Computed values

When melt-quenched amorphous 63.9Ta₂O₅·27.9HfO₂·8.2SiO₂ is calculated with r²SCAN+rVV10 (remark: a learned potential made the glass), the density ρ is 7.822 g/cc, the Young modulus is 107 GPa, the ⟨CN_cation⟩ is 5.82, the mean nearest-neighbour bond distance is 1.987 angstrom and the formation energy E_f is -3.12 eV/atom.

We ran r²SCAN+rVV10 on melt-quenched amorphous 72.8ZrO₂·15.6Al₂O₃·11.6HfO₂ (remark: a learned potential made the glass) and found that its density ρ is 5.497 g/cc, its Young modulus is 137 GPa, its ⟨CN_cation⟩ is 6.03, its mean nearest-neighbour bond distance is 2.063 angstrom and its formation energy E_f is -3.56 eV/atom.

When melt-quenched amorphous Si₀.₆₃B₀.₂₉Al₀.₀₈O₀.₅₁₁N₀.₈₇ is calculated with r²SCAN+rVV10 (remark: a learned potential made the glass), the density ρ is 2.657 g/cc, the Young modulus is 163 GPa, the ⟨CN_cation⟩ is 3.70, the mean nearest-neighbour bond distance is 1.654 angstrom and the formation energy E_f is -1.62 eV/atom.

We ran r²SCAN+rVV10 on melt-quenched amorphous Ge₃₀Sb₁₆Se₅₄ (remark: a learned potential made the glass) and found that its density ρ is 4.893 g/cc, its Young modulus is 24.5 GPa, its CN_avg is 2.79, its mean nearest-neighbour bond distance is 2.522 angstrom and its formation energy E_f is -0.143 eV/atom.

We ran r²SCAN+rVV10 on melt-quenched amorphous Hf₀.₅₂La₀.₂₅Si₀.₂₃O₀.₈₂₃N₀.₇₀₁ (remark: a learned potential made the glass) and found that its density ρ is 7.389 g/cc, its Young modulus is 120 GPa, its ⟨CN_cation⟩ is 5.64, its mean nearest-neighbour bond distance is 2.191 angstrom and its formation energy E_f is -2.63 eV/atom.

We ran r²SCAN+rVV10 on melt-quenched amorphous 59SnO₂·30GeO₂·11WO₃ (remark: a learned potential made the glass) and found that its density ρ is 5.769 g/cc, its Young modulus is 83.8 GPa, its ⟨CN_cation⟩ is 5.26, its mean nearest-neighbour bond distance is 1.968 angstrom and its formation energy E_f is -1.76 eV/atom.

When melt-quenched amorphous (ZrO₂)₀.₇(SiO₂)₀.₂(TiO₂)₀.₁ is calculated with r²SCAN+rVV10 (remark: a learned potential made the glass), the density ρ is 4.663 g/cc, the Young modulus is 106 GPa, the ⟨CN_cation⟩ is 5.77, the mean nearest-neighbour bond distance is 2.038 angstrom and the formation energy E_f is -3.45 eV/atom.

When melt-quenched amorphous 58.2HfO₂·27Y₂O₃·14.9Al₂O₃ is calculated with r²SCAN+rVV10 (remark: a learned potential made the glass), the density ρ is 6.833 g/cc, the Young modulus is 140 GPa, the ⟨CN_cation⟩ is 6.16, the mean nearest-neighbour bond distance is 2.148 angstrom and the formation energy E_f is -3.70 eV/atom.

We ran r²SCAN+rVV10 on melt-quenched amorphous 9.3Nb₂O₅·90.7TeO₂ (remark: a learned potential made the glass) and found that its density ρ is 5.416 g/cc, its Young modulus is 53.2 GPa, its ⟨CN_cation⟩ is 4.39, its mean nearest-neighbour bond distance is 1.974 angstrom and its formation energy E_f is -1.44 eV/atom.

When melt-quenched amorphous 73.4SiO₂·19Al₂O₃·7.6La₂O₃ is calculated with r²SCAN+rVV10 (remark: a learned potential made the glass), the density ρ is 2.995 g/cc, the Young modulus is 76.2 GPa, the ⟨CN_cation⟩ is 4.44, the mean nearest-neighbour bond distance is 1.843 angstrom and the formation energy E_f is -3.13 eV/atom.

We ran r²SCAN+rVV10 on melt-quenched amorphous (SnO₂)₀.₆₄₉(Ga₂O₃)₀.₂₁₆(In₂O₃)₀.₁₃₅ (remark: a learned potential made the glass) and found that its density ρ is 6.335 g/cc, its Young modulus is 127 GPa, its ⟨CN_cation⟩ is 5.50, its mean nearest-neighbour bond distance is 2.041 angstrom and its formation energy E_f is -1.84 eV/atom.

When melt-quenched amorphous 58Y₂O₃·42Ta₂O₅ is calculated with r²SCAN+rVV10 (remark: a learned potential made the glass), the density ρ is 6.587 g/cc, the Young modulus is 107 GPa, the ⟨CN_cation⟩ is 6.36, the mean nearest-neighbour bond distance is 2.186 angstrom and the formation energy E_f is -3.52 eV/atom.

When amorphous As49Se28S23 is calculated with r²SCAN+rVV10 (remark: a learned potential made the glass), the density ρ is 3.949 g/cc, the Young modulus is 16.2 GPa, the CN_avg is 2.49, the mean nearest-neighbour bond distance is 2.384 angstrom and the formation energy E_f is -0.0264 eV/atom.

When amorphous Sn77Zn23 oxide is calculated with r²SCAN+rVV10 (remark: a learned potential made the glass), the density ρ is 6.410 g/cc, the Young modulus is 121 GPa, the ⟨CN_cation⟩ is 5.56, the mean nearest-neighbour bond distance is 2.058 angstrom and the formation energy E_f is -1.71 eV/atom.

We ran r²SCAN+rVV10 on melt-quenched amorphous Sb₄₈Se₅₂ (remark: a learned potential made the glass) and found that its density ρ is 5.353 g/cc, its Young modulus is 21.2 GPa, its CN_avg is 2.62, its mean nearest-neighbour bond distance is 2.686 angstrom and its formation energy E_f is -0.139 eV/atom.

We ran r²SCAN+rVV10 on melt-quenched amorphous 30Al₂O₃·23.8Ta₂O₅·46.2TiO₂ (remark: a learned potential made the glass) and found that its density ρ is 5.294 g/cc, its Young modulus is 127 GPa, its ⟨CN_cation⟩ is 5.34, its mean nearest-neighbour bond distance is 1.914 angstrom and its formation energy E_f is -3.16 eV/atom.